Calculated properties

Q: What does r²SCAN+U give for NiPdF5 (P-1)?
A: The m_h* along [11−1] is 0.28 m0 and the m_h* along [1−10] is 31 m0.

Task: estimate the r²SCAN+U result for RbNaUBr6 (P-31c).
Answer: hole effective mass in the ab plane 18 m0

Task: estimate the r²SCAN+U+rVV10 result for RbCaCrCl6 (P-31c).
Answer: hole effective mass in the ab plane 12 m0 and effective mass of holes in the c direction 23 m0

Task: estimate the r²SCAN+rVV10 result for Ba2Sr2As2O (I4/mmm).
Answer: hole effective mass in the ab plane 0.27 m0 and effective mass of holes in the c direction 1.9 m0

Task: estimate the DFT (r2SCAN) result for ScAs3O9 (Cc).
Answer: effective hole mass along a direction tilted 9° from the normal to the b–c plane 2.7 m0, hole mass 9° off the c-axis 11 m0 and b-axis hole effective mass 19 m0

Task: estimate the r²SCAN+U result for ZnCoTeO6 (P-31c).
Answer: hole effective mass in the ab plane 11 m0 and effective mass of holes in the c direction 3.1 m0

Task: estimate the r²SCAN+rVV10 result for C9H14BrCl3 (P-1).
Answer: hole eff. mass (5° from a) 13 m0 and hole mass 12° off the c-axis 21 m0

Q: What does r²SCAN+U give for AgMnP2O7 (P2_1/c)?
A: The hole eff. mass (15° from a) is 2.2 m0, the b-axis hole effective mass is 5.7 m0 and the m_h* (15° from c*) is 10 m0.

Task: estimate the r²SCAN+rVV10 result for Cu2MgSiTe3S (Cm).
Answer: effective hole mass along a direction tilted 11° from the normal to the b–c plane 0.25 m0, hole mass 11° off the c-axis 1.2 m0 and b-axis hole effective mass 2.3 m0

Task: estimate the r²SCAN+U+rVV10 result for Cs3WCl7 (P4/mbm).
Answer: hole effective mass in the ab plane 29 m0 and effective mass of holes in the c direction 3.7 m0

Task: estimate the r²SCAN+rVV10 result for K3Re2OBr10 (I422).
Answer: effective mass of holes in the c direction 7.0 m0

Q: What does r²SCAN+rVV10 give for Bi6SiTe10 (R-3m)?
A: The hole effective mass in the ab plane is 0.44 m0 and the effective mass of holes in the c direction is 2.0 m0.

Q: What does DFT (r2SCAN) give for Ag2CuPt2O6 (C2/m)?
A: The effective hole mass along a direction tilted 16° from the normal to the b–c plane is 3.1 m0, the b-axis hole effective mass is 4.1 m0 and the hole mass 16° off the c-axis is 18 m0.

Task: estimate the DFT (r2SCAN) result for BaCa(CO3)2 (P321).
Answer: hole effective mass in the ab plane 2.1 m0

Q: What does r²SCAN+rVV10 give for Ho4RuBr5 (P4_2/nnm)?
A: The hole effective mass in the ab plane is 1.8 m0 and the effective mass of holes in the c direction is 1.6 m0.

Q: What does r²SCAN+rVV10 give for Sr4Te2SeS (P2/m)?
A: The b-axis hole effective mass is 0.59 m0, the hole eff. mass (3° from a) is 0.65 m0 and the m_h* (3° from c*) is 1.2 m0.

Task: estimate the DFT (r2SCAN) result for Na2Li2TiS4 (I-42m).
Answer: hole effective mass in the ab plane 2.4 m0 and effective mass of holes in the c direction 12 m0

Q: What does DFT (r2SCAN) give for RbAgCO3 (Ibca)?
A: The b-axis hole effective mass is 3.2 m0, the a-axis hole effective mass is 8.2 m0 and the effective mass of holes in the c direction is 11 m0.

Q: What does r²SCAN+rVV10 give for TlHgIBr2 (P2_1/m)?
A: The effective mass of holes in the c direction is 0.55 m0, the hole effective mass along a* is 4.3 m0 and the b-axis hole effective mass is 6.2 m0.

Q: What does r²SCAN+U give for Sr3CoNbO7 (Cm)?
A: The b-axis hole effective mass is 0.52 m0 and the effective mass of holes in the c direction is 1.1 m0.

Q: What does r²SCAN+U give for Sr2NiIrO6 (P2_1/c)?
A: The hole effective mass perpendicular to the ab plane is 3.2 m0, the b-axis hole effective mass is 9.2 m0 and the a-axis hole effective mass is 13 m0.

Task: estimate the DFT (r2SCAN) result for Li2MnPoO6 (Pnn2).
Answer: effective mass of holes in the c direction 5.0 m0, b-axis hole effective mass 10 m0 and a-axis hole effective mass 15 m0

Task: estimate the r²SCAN+rVV10 result for SrAl4Se7 (Pmn2_1).
Answer: b-axis hole effective mass 1.5 m0, effective mass of holes in the c direction 3.2 m0 and a-axis hole effective mass 8.3 m0

Task: estimate the r²SCAN+rVV10 result for HgGaSeCl (P3m1).
Answer: hole effective mass in the ab plane 0.59 m0 and effective mass of holes in the c direction 1.4 m0

Task: estimate the r²SCAN+rVV10 result for C9H8Br2O (P2_1/c).
Answer: b-axis hole effective mass 1.7 m0 and a-axis hole effective mass 6.1 m0

Task: estimate the r²SCAN+U result for V2O(PO4)2 (Pnma).
Answer: b-axis hole effective mass 13 m0, effective mass of holes in the c direction 31 m0 and a-axis hole effective mass 39 m0

Task: estimate the DFT (r2SCAN) result for Si2(CN2)N2 (Aea2).
Answer: b-axis hole effective mass 1.8 m0, a-axis hole effective mass 4.2 m0 and effective mass of holes in the c direction 6.5 m0

Task: estimate the DFT (r2SCAN) result for Y2Ag3BiS6 (C2/m).
Answer: b-axis hole effective mass 0.23 m0, effective mass of holes in the c direction 0.28 m0 and hole effective mass along a* 21 m0

Q: What does DFT (r2SCAN) give for ZnIrTaO6 (P4_2nm)?
A: The hole effective mass in the ab plane is 7.9 m0 and the effective mass of holes in the c direction is 1.6 m0.

Q: What does r²SCAN+rVV10 give for C18H15BrNO3P (P-1)?
A: The effective hole mass along a direction tilted 20° from the normal to the b–c plane is 19 m0.

Task: estimate the r²SCAN+rVV10 result for AgAlBr3Cl (P1).
Answer: hole mass 14° off [1−10] 3.0 m0, hole mass 15° off [110] 3.8 m0 and m_h* (15° from c*) 9.7 m0

Q: What does DFT (r2SCAN) give for Rb3LaAs2O6 (P-3m1)?
A: The hole effective mass in the ab plane is 1.9 m0 and the effective mass of holes in the c direction is 1.9 m0.